Computed values

We ran GGA-PBE on NdTlTe2 (R-3m) (remark: 4f moments left out) and found that its magnetic moment is 0.0 μB/atom. We ran r²SCAN on OsSbAs (P2/m) and found that its magnetic moment is 0.0 μB/atom. We ran GGA-PBE on TiMgCs2Se4 (Fddd) and found that its magnetic moment is 0.0 μB/atom. When ZrO2 (Pca21) is calculated with HSE, the magnetic moment is 0.0 μB/atom. We ran r2SCAN+U on Ni3TeO6 (Cc) and found that its magnetic moment is 0.2 μB/atom. We ran GGA-PBE on V2AuNa3O4 (P-3m1) and found that its magnetic moment is 0.0 μB/atom. We ran GGA-PBE on TiO2 (Im-3m) and found that its magnetic moment is 0.0 μB/atom. When CaPt2In (Cmc21) is calculated with r²SCAN, the magnetic moment is 0.0 μB/atom. When Cd3Tl2Se4 (Ibam) is calculated with r2SCAN+rVV10, the magnetic moment is 0.0 μB/atom. When ReYBa2O6 (Fm-3m) is calculated with r²SCAN, the magnetic moment is 0.0 μB/atom. When Ni2AcLaO6 (R32) is calculated with r²SCAN, the magnetic moment is 0.2 μB/atom. When Au2RbCsCl6 (I-4m2) is calculated with r2SCAN+rVV10, the magnetic moment is 0.0 μB/atom.